DFT results

According to DFT (PBEsol), Mg2TiGeO6 (space group R3, no. 146) (+1.2% isotropic strain within the (0001) plane) has a CBM effective mass of 1.32 m0. According to optB86b-vdW, HfSSe (space group C2/m, no. 12) has a directionally averaged hole effective mass (harmonic mean) of 0.273 m0. According to DFT (PBEsol), Li2CaSiO4 (space group P3121, no. 152) (+2.4% strain along the [0001] axis, no transverse cell relaxation) has a mean nearest-neighbour distance of 1.809 angstrom, a d_min(Li–first shell) of 1.901 angstrom and a maximum first-shell Li–neighbour separation r_max of 1.971 angstrom. According to LAK, HgSnN2 (space group P-6m2, no. 187) has an average electron speed at the Fermi level of 3.405 10⁵ m/s. At the PBE+D3(BJ) level, InVTe4 (space group P-6m2) (no spin) shows a calculated Eg of 0.00 eV. At the DFT-LDA level, TiMoSeS (space group P3m1, no. 156) (under uniaxial strain of -0.75% in the [11-20] direction) shows a DOS within ~0.2 eV of EF of 0.657 states/eV per atom, an average electron speed at the Fermi level of 3.941 10⁵ m/s, a strain energy per atom of 0.515 meV/atom and a longitudinal stress in uniaxial tension (+) or compression (−) of -1.503 GPa. At the r2SCAN+SOC level, NiAs-type SnCu (space group P63/mmc, no. 194) shows a DOS within ~0.2 eV of EF of 0.319 states/eV per atom and an average electron speed at the Fermi level of 11.70 10⁵ m/s. At the HSE06@PBE level, SiGe3O8 (space group Immm, no. 71) (-1% isotropic strain within the (001) plane) shows a calculated Eg of 4.03 eV. At the DFT (PBEsol) level, CsAg2In2As3 (space group P-4m2, no. 115) (+1.5% isotropic strain within the (001) plane) (remark: without LO-TO splitting) shows a top zone-centre optical mode of 186 cm^-1. According to MACE-MPA-0 (machine-learned potential), Ti4NbN5 (space group I4/mmm, no. 139) has a formation energy of -1.61 eV per atom. At the DFT (PBEsol) level, Ge3Si (space group P3m1) (+2.4% biaxial strain in the (0001) plane) shows a wavenumber of the lowest-lying optical phonon at the Brillouin zone centre (negative if imaginary) of 50.20 cm^-1. At the DFT-LDA level, IrPtNi6Si8 (space group Pm, no. 6) shows a DOS within ~0.4 eV of EF of 0.278 states/eV per atom. At the DFT-LDA level, Ga3AsSb2 (space group I-4m2, no. 119) (+1.5% isotropic strain within the (001) plane) shows an atomic volume of 26.3 Å³/atom. According to SevenNet-l3i5 (machine-learned potential), SiSn (space group P3m1, no. 156) has a shear modulus (VRH average) of 21.90 GPa, a VRH-averaged elastic modulus E of 58.21 GPa, an elastic tensor component C11 of 85.75 GPa, an elastic tensor component C12 of 39.69 GPa, an elastic tensor component C13 of 40.87 GPa and an elastic tensor component C33 of 96.21 GPa. At the PET-OMat-S (machine-learned potential) level, HfZr3N4 (space group R-3m, no. 166) shows an atomic volume of 12.0 Å³/atom. At the DFT (PBE) level, Li2TaNbO6 (space group Amm2, no. 38) ((100) biaxial strain, ε∥ = +4.5%, ε⊥ = 0) shows a calculated Eg of 3.48 eV. According to DFT (PBE), WTiO4 (space group Cmmm, no. 65) (+4.5% strain along the [100] axis, no transverse cell relaxation) has a calculated Eg of 0.00 eV. According to PET-OMat-S (machine-learned potential), ZrTiO4 (space group Pmn21, no. 31) (+4.5% [100]/[010] shear strain) has a strain energy per atom of 2.170 meV/atom and a shear component of the stress tensor of 0.817 GPa. At the mBJ level, Sc3TaO7 (space group C2221, no. 20) (-0.8% isotropic strain within the (010) plane) shows a directionally averaged hole effective mass (harmonic mean) of 2.422 m0. At the DFT (PBE) level, BaSrHf2O6 (space group P4/mmm, no. 123) (+2% isotropic strain within the (100) plane) shows a CBM effective mass of 0.47 m0. According to GLLB-SC, Zn2SSe (space group P-4m2, no. 115) (under uniaxial strain of -1.5% in the [100] direction) has a calculated Eg^dir of 2.812 eV. According to DFT (PBEsol), a sheet of SnPb3S2Se2 (remark: doubtful) has an EA of 3.18 eV. At the PBE+D3(BJ) level, NbSeTe (space group P-3m1) shows a density of 7.089 g/cm3, a mean nearest-neighbour distance of 2.657 angstrom, a lattice parameter along the a axis of 3.532 angstrom, a unit-cell parameter c of 12.99 angstrom and a mean distance d_avg of the 6 nearest atoms from the Nb site of 2.693 angstrom. According to r2SCAN+rVV10, MnBr2 (space group C2/m) (-0.8% biaxial strain in the (001) plane) has a lattice parameter along the a axis of 6.587 angstrom, a b-axis lattice constant of 3.802 angstrom, a unit-cell parameter c of 6.668 angstrom, a density of 4.526 g/cm3, a mean nearest-neighbour distance of 2.671 angstrom and a d_min(Br–first shell) of 2.671 angstrom. Experiment gives unstrained MnBr2 (hexagonal, P-3m1) a density of 4.38 g/cm³. At the DFT (PBE) level, YAlN2 (space group P3m1) shows a calculated Eg of 1.82 eV. According to r2SCAN meta-GGA, TiSi2C3 (space group P3m1, no. 156) has a DOS within ~0.2 eV of EF of 0.308 states/eV per atom. At the PET-OMat-S (machine-learned potential) level, ScBi2FeO6 (space group R3) (-1% biaxial strain in the (0001) plane) (remark: not the ground state) shows an atomic volume of 13.3 Å³/atom. According to PBE+D3(BJ), InAlN2 (space group P3m1, no. 156) has a CBM effective mass of 0.15 m0. According to DFT (PBEsol), K2TaAsO6 (space group Fm-3m) (remark: doubtful) has a directionally averaged hole effective mass (harmonic mean) of 1.320 m0. At the DFT (PBEsol) level, Zr3Ti2Ge3 (space group P63/mcm, no. 193) shows an atomic volume of 17.6 Å³/atom. At the DFT (PBEsol) level, layered perovskite K2MnF4 (under uniaxial strain of -1.5% in the [110] direction) shows a net magnetic moment μ of 0.00 μB/atom. At the DFT (PBE) level, HfVO4 (space group P4/mmm, no. 123) (12 GPa) shows a DOS within ~0.2 eV of EF of 0.291 states/eV per atom, a spin polarisation near the Fermi level of 100 % and a largest local magnetic moment (spin contribution) of 0.991 μB.